Calculated properties

Compound, Symmetry, Functional, Calculated lowest direct bandgap [eV], Calculated band gap with SOC [eV], Calculated SOC-corrected minimum direct gap [eV]
F₉Mg₂Rb₃Sn, P3̄m1, HSE06, 5.65, 5.46, 5.59